SnCuBa in P-6m2 by LDA -> computed energy band gap 0.00 eV